Simulation summary

Within r²SCAN + SOC, holes in triclinic Ge₈Se₇S in P1̄, no. 2 (remark: The undoped crystal's own electrons and holes change the coefficient by 10 μV/K or more up to 10¹⁸ per cm³ at 900 K, and the second set's often at heavier doping and lower temperature too. Those values hang on the gap, and on giving electrons and holes the same relaxation time. r2SCAN usually makes a gap too narrow. HSE06 gives these bands a gap of 1.39 eV) is found to have a Seebeck coefficient at 300 K (doping 1e+18 per cm³) of 531 μV/K, a Seebeck coefficient at 300 K (doping 1e+19 per cm³) of 335 μV/K, a Seebeck coefficient at 300 K (doping 1e+20 per cm³) of 161 μV/K and a Seebeck coefficient at 300 K (doping 1e+21 per cm³) of 41 μV/K.
Holes in triclinic AgBi₃O₂(PO₄)₂ in P1, no. 1 was studied in r²SCAN + SOC, where its Seebeck coefficient at 300 K (doping 1e+18 per cm³) equals 677 μV/K, its Seebeck coefficient at 300 K (doping 1e+19 per cm³) equals 479 μV/K, its Seebeck coefficient at 300 K (doping 1e+20 per cm³) equals 285 μV/K and its Seebeck coefficient at 300 K (doping 1e+21 per cm³) equals 110 μV/K.
Electrons in ZrPdGe in Pnma was studied in HSE06 + SOC, where its Seebeck coefficient at 300 K (doping 1e+18 per cm³) equals -16 μV/K, its Seebeck coefficient at 300 K (doping 1e+19 per cm³) equals -18 μV/K, its Seebeck coefficient at 300 K (doping 1e+20 per cm³) equals -30 μV/K and its Seebeck coefficient at 300 K (doping 1e+21 per cm³) equals -21 μV/K.
Holes in cubic CdZrF₆ in Fm3̄m, no. 225 was studied in HSE06 + SOC, where its Seebeck coefficient at 300 K (doping 1e+18 per cm³) equals 748 μV/K, its Seebeck coefficient at 300 K (doping 1e+19 per cm³) equals 550 μV/K, its Seebeck coefficient at 300 K (doping 1e+20 per cm³) equals 352 μV/K and its Seebeck coefficient at 300 K (doping 1e+21 per cm³) equals 157 μV/K.
Electrons in orthorhombic AgCuIn₂Sn₂S₈ in Imm2, no. 44 was studied in HSE06 + SOC, where its Seebeck coefficient at 300 K (doping 1e+18 per cm³) equals -293 μV/K, its Seebeck coefficient at 300 K (doping 1e+19 per cm³) equals -123 μV/K and its Seebeck coefficient at 300 K (doping 1e+20 per cm³) equals -66 μV/K.
Electrons in YSc3(BO3)4 in P-1 was studied in r²SCAN + SOC, where its Seebeck coefficient at 300 K (doping 1e+18 per cm³) equals -596 μV/K, its Seebeck coefficient at 300 K (doping 1e+19 per cm³) equals -399 μV/K, its Seebeck coefficient at 300 K (doping 1e+20 per cm³) equals -219 μV/K and its Seebeck coefficient at 300 K (doping 1e+21 per cm³) equals -95 μV/K.
Within HSE06 + SOC, electrons in rhombohedral LuHCl in R3̄m, no. 166 is found to have a Seebeck coefficient at 300 K (doping 1e+18 per cm³) of -21 μV/K, a Seebeck coefficient at 300 K (doping 1e+19 per cm³) of -21 μV/K, a Seebeck coefficient at 300 K (doping 1e+20 per cm³) of -22 μV/K and a Seebeck coefficient at 300 K (doping 1e+21 per cm³) of -20 μV/K.
Within HSE06 + SOC, holes in orthorhombic YAlC in Cmcm, no. 63 is found to have a Seebeck coefficient at 300 K (doping 1e+18 per cm³) of -9 μV/K, a Seebeck coefficient at 300 K (doping 1e+19 per cm³) of -9 μV/K, a Seebeck coefficient at 300 K (doping 1e+20 per cm³) of -10 μV/K and a Seebeck coefficient at 300 K (doping 1e+21 per cm³) of 4 μV/K.